Simulation summary

an isolated pair of neutral Ni and Os atoms, lowest electronic state found | scalar-relativistic r2SCAN | relative energy E_rel of the second-lowest vs. the lowest electronic configuration found at 0.45 Å: 0.63 eV | relative energy E_rel of the second-lowest vs. the lowest electronic configuration found at 0.5 Å: 0.06 eV | relative energy E_rel of the second-lowest vs. the lowest electronic configuration found at 0.6 Å: 0.92 eV | relative energy E_rel of the second-lowest vs. the lowest electronic configuration found at 0.9 Å: 0.92 eV | relative energy E_rel of the second-lowest vs. the lowest electronic configuration found at 1 Å: 0.70 eV | relative energy E_rel of the second-lowest vs. the lowest electronic configuration found at 1.1 Å: 0.51 eV
CaGa [Cmcm], r2SCAN structure, axes a < c < b | GGA-PBEsol (remark: the lattice has imaginary phonons at 295 K in one or more functionals) | G/A (ballistic) across (111): 0.496 ×10¹⁵ S/m²
rutile TiO2 with 1 Hf for Ti in 8 formula units, (110) film clamped to the lattice of IrO2, space group Cm, the ideal rutile cell's axes a ≤ b | LDA (remark: not checked against measurements; functionals give different space groups; for one orientation of the dopants; undoped rutile TiO2 comes out much too soft; includes local shifts around the defects) | mean polar displacement Δ_Ti along a: 0.006 Å | avg. Ti polar shift ∥ b: 0.006 Å | c component of the average Ti polar displacement: 0.133 Å
methyl-functionalized amorphous SiO2 (model of SiOCH) with 2.8 Si-CH3/nm² and 1.4 OH/nm², tetrakis(dimethylamido)molybdenum adsorbed, simulation cell cross-section 1.45 nm² | optB88-vdW//r2SCAN+rVV10 (remark: not checked against measurements; one patch of a glass that a learned potential made; the slab may have a lower form) | molecular adsorption energy (negative if bound): -1.14 eV
single gas-phase pair of neutral Os atoms, lowest state identified, atoms colliding head-on, vs. initial relative kinetic energy | scalar-relativistic MP2 (remark: not checked against measurements; lacks spin-orbit coupling, which matters here; far from CCSD(T), as second order isn't enough) | closest-approach distance at 1 eV: 1.674 Å | closest-approach distance at 3 eV: 1.641 Å | closest-approach distance at 10 eV: 1.555 Å | closest-approach distance at 30 eV: 1.417 Å
SiH2F on a C54 TiSi2(131) surface terminated by both Si and Ti atoms (indexed with a < b < c) | rev-vdW-DF2 (remark: this method missed its lab check) | E_form (ref. HF(g), SiH4(g), H2(g)): -2.69 eV
a free-standing (010) film of 6 cation layers cut from polar orthorhombic (Pca21) Hf0.5Zr0.5O2, polar axis c, Hf and Zr in alternate planes, with 1 × (O replaced by 2 Cl) on each face per 27 Å² cell | LDA on r2SCAN+rVV10 geometries (remark: not checked against measurements) | surface energy (mean of both faces, relative to the crystal and free HCl and H2O at 0 K): 0.95 J/m^2 | energy above the monoclinic bulk (space group P21/c), with HCl and H2O referenced to the free molecules at 0 K: 306.9 meV per cation | bulk energy difference ΔE, parent phase minus monoclinic (P21/c) phase: 43.3 meV per cation | energy of the exchange reaction between the bare film and HCl, evolving H2O, per O replaced by 2 Cl (negative if exothermic): -1.775 eV | size of the vacuum-level shift from one face to the other: 0.00 eV
the reactant complex of the gas-phase reaction MoCp2 + Si(NH2)4 → MoH(NHSi(NH2)3)Cp2, triplet; second reactant: a molecular model of an amino group; surface modeled: silicon nitride | ωB97X-D3(BJ) | entropy change from the isolated reactants at 298 K and 1 bar: -145.9 J/(mol K) | Hirshfeld group charge Q of the atoms originating from the first reactant: 0.01 e | excess of spin-up over spin-down electrons on the first reactant's atoms: 1.98
P segregant at the O-terminated Mo(110)/SiO2(0001) coincidence interface (SiO2 as α-quartz), 1.19 nm² of interface per solute atom, surface cell ratio 17:6, relative rotation 4.7°, residual SiO2 strain -0.9% / -4.3% | RPBE (remark: the same calculation in r2SCAN missed its lab check; an idealized interface, with no sites tried inside the SiO2; the partner has distorted; the conductor would break within itself first; the fracture surfaces are metastable; the bare oxygen-rich face may have a lower form) | free-surface minus interface segregation energy per solute atom (Rice-Wang, negative = embrittling), with the solute on the Mo fracture surface: -1.94 eV
a free-standing (100) film of 8 cation layers cut from tetragonal (P42/nmc) HfO2, indexed on a 3.6 × 3.6 × 5.2 Å cell, with 4 H2O taken up on each face per 37 Å² cell | one-shot HSE06 on r2SCAN+rVV10 orbitals and geometries (remark: not checked against measurements; it may have no barrier to the lower form; only metastable) | formation energy relative to monoclinic P21/c bulk and gas-phase H2O at 0 K: 41.7 meV per cation
C on Se's site in free-standing monolayer 1T-HfSe2 | rev-vdW-DF2 (remark: depends on the cell's size; one charge is never the lowest in HSE06 (negative U); such values missed their lab check) | E(0/-) - E_VBM: 0.19 eV | E_CBM - E(0/-): 0.38 eV | ε(0/-1) − E_vac: -5.50 eV
gas-phase dissociative ionization e⁻ + GeCl3(NHMe) → GeCl3 + NHMe⁺ (rearranged) + 2 e⁻ | ωB97M-V//ωB97X-D3(BJ) (remark: not checked against measurements) | Eth (thermochemical, 0 K): 9.23 eV